Crystal	System	Functional	Remark	Result
pristine Rh(111)	Ta atom (bonded to 5 Cl, and to 3 Rh of the surface) of intact adsorbed TaCl5, areal coverage of 1.01 per square nanometer	PBEsol ΔSCF on r2SCAN+rVV10 geometries	its lab check passed, but had no case like this; its calibration, in a metal, may not carry over; less sure for a transition metal in a compound	tantalum 4f7/2 electron binding energy below the Fermi level after calibration against a single experimental peak 24.04 eV
distorted cubic TaN(100) without adsorbates	surface Ta atom (bonded to 5 N, and to Si of the adsorbate; 0.6 Å below the adsorbate-free surface's top heavy atom) beside reacted SiH2I2 (split into H2ISi (on Ta) and I (on Ta)), areal coverage of 0.65 per square nanometer	r2SCAN ΔSCF on r2SCAN+rVV10 geometries	its lab check passed, but had no case like this; the thin slab distorts; the surface is metastable, as it has a lower form; the slab is probably too thin, so it may be 0.4 eV off; its calibration, in a metal, may not carry over; other products may be lower	tantalum 4f7/2 electron binding energy below the Fermi level after calibration against a single experimental peak 23.75 eV
pristine Ta(110)	surface Ta atom (bonded to 10 Ta, and to O of the adsorbate; level with the adsorbate-free surface's top heavy atom; one of 2 alike) beside reacted H2O (split into OH (on Ta) and H (on Ta)), areal coverage of 0.81 per square nanometer	PBEsol ΔSCF on r2SCAN+rVV10 geometries	other products may be lower	tantalum 4f7/2 electron binding energy below the Fermi level after calibration against a single experimental peak 22.04 eV; EB(Ta 4f7/2) − EB(substrate Ta 4f7/2) 0.47 eV
Ru(0001) surface with a 1/4 ML p(2×2) oxygen adlayer in hcp hollow sites	Ta atom (bonded to 5 N) of intact adsorbed Ta(NMe2)5, areal coverage of 0.99 per square nanometer	PBEsol ΔSCF on r2SCAN+rVV10 geometries	its lab check passed, but had no case like this; its calibration, in a metal, may not carry over; less sure for a transition metal in a compound	tantalum 4f7/2 electron binding energy below the Fermi level after calibration against a single experimental peak 24.03 eV
amorphous SiO2 with 4.1 OH per nm²	Ta atom (bonded to 5 Cl, and to O of the surface) of intact adsorbed TaCl5, coverage 0.69 per nm²	r2SCAN ΔSCF on r2SCAN+rVV10 geometries	its lab check passed, but had no case like this; one small patch, and a learned potential made the glass; the surface is metastable, as it has a lower form; its calibration, in a metal, may not carry over; less sure for a transition metal in a compound	BE(Ta 4f7/2) relative to E_vac of the surface prior to adsorption (single-line experimental calibration) 32.87 eV
amorphous Al2O3 with 7.2 OH groups/nm²	Ta atom (bonded to 5 F, and to 3 O of the surface) of intact adsorbed TaF5, areal coverage of 0.90 per square nanometer	PBEsol ΔSCF on r2SCAN+rVV10 geometries	its lab check passed, but had no case like this; one small patch, and a learned potential made the glass; the surface is metastable, as it has a lower form; its calibration, in a metal, may not carry over; a bond of the surface opens; less sure for a transition metal in a compound	BE(Ta 4f7/2) relative to E_vac of the surface prior to adsorption (single-line experimental calibration) 32.00 eV
clean (110) surface of RuAl	Ta atom (bonded to 5 Cl, and to Al of the surface) of intact adsorbed TaCl5, areal coverage of 1.00 per square nanometer	r2SCAN ΔSCF on r2SCAN+rVV10 geometries	its lab check passed, but had no case like this; its calibration, in a metal, may not carry over; at best metastable, as a reacted form is lower; less sure for a transition metal in a compound	tantalum 4f7/2 electron binding energy below the Fermi level after calibration against a single experimental peak 24.49 eV
H-terminated Si(100)-(2×1) (one H per dimer atom)	Ta atom (bonded to 5 F and H) of intact adsorbed TaF5, areal coverage of 0.85 per square nanometer	r2SCAN ΔSCF on r2SCAN+rVV10 geometries	its lab check passed, but had no case like this; its calibration, in a metal, may not carry over; less sure, as electrons probably drifted into a level that the hole pulls down; less sure for a transition metal in a compound	BE(Ta 4f7/2) relative to E_vac of the surface prior to adsorption (single-line experimental calibration) 33.26 eV